Calculated properties

[r²SCAN+rVV10//rev-vdW-DF2] the reaction Ru(Me-amd)(CO)* → Ru(CO)* + Me-amd* on Ru(10-15), Me-amd: N,N'-dimethylacetamidinate (remark: this method puts whole depositions too far uphill): energy change of the surface reaction, each species adsorbed on its own = -0.31 eV
[HSE06-D3(BJ)//r²SCAN+rVV10] amorphous Al₂O₃ surface bearing 7.2 OH groups per nm², reaction O-H* + Ru(tmm)(CO)3 → O-Ru(CO)3(tmm·H)* (Ru(tmm)(CO)3 = tricarbonyl(trimethylenemethane)ruthenium) at a full inhibitor layer of (dimethylamino)trimethylsilane (bound by SiMe3(NMe2) + H* → SiC3H9* + C2H7N; 2.7 per nm²), surface cell area 1.11 nm² (remark: not checked against measurements; one patch of a glass that a learned potential made; the slab has a lower form): E_TS − E(separated reactants) = 2.23 eV, surface reaction barrier starting from the adsorbed state = 2.93 eV, increase in TS energy caused by the inhibitor, relative to the uninhibited surface, each at its best site = 1.57 eV, energy of the adsorbed products relative to the separated reactants = 1.32 eV